Calculations on Na2Zn2O3 (space group P43212) with GLLB-SC yield a hole eff. mass (directional harmonic avg.) of 1.267 m0. Calculations on ZrW3C2 (space group P6_3/mmc) with SevenNet-0 (machine-learned potential) yield an enthalpy of formation of 0.02 eV per atom. Calculations on RuPdGe (space group P4/nmm) ((001)-plane biaxial strain: +1.5%) with DFT-PBEsol yield a N(E) within ~0.2 eV of E_F of 1.309 states/eV per atom and a largest on-site spin moment of 0.000 Bohr magnetons. Calculations on ordered HgBr0.5I0.5 (space group I4mm) with DFT-r2SCAN yield a m_e* of 0.29 m0. With DFT-r2SCAN, we obtain for ordered In0.25Ga0.75Sb (space group I-42m) (Fmm2 ordering) an enthalpy of formation of -0.22 eV per atom. Calculations on NbZrCN (space group P4/mmm) with AM05 yield an enthalpy of formation of -1.18 eV per atom. With DFT-PBE, we obtain for ZnNiSb2 (space group P-3m1) a volume of 20.3 A^3/atom. Calculations on Mn2ZrTiO6 (space group R3) (+0.75% biaxial strain in the (0001) plane) with DFT-PBE yield a magnetic moment of 0.00 μB/atom. Calculations on InGaAlN3 (space group P3m1) with DFT-PBE yield a m_e* of 0.14 m0. With PBE0, we obtain for ordered CaZr0.5Ti0.5O3 (space group P4/mmm) (lattice parameters set to Pb2ZrTiO6 values) a calculated direct gap E_g,dir of 4.730 eV. With DFT-PBE, we obtain for TiAs (space group Fm-3m) ((001)-plane biaxial strain: -4.5%) a minimum optical phonon frequency ω_min at the Γ point (imaginary modes negative) of 224.8 1/cm. Calculations on ZnSn2PbO4 (space group I4mm) with DFT-PBE yield a hole eff. mass (directional harmonic avg.) of 0.997 m0.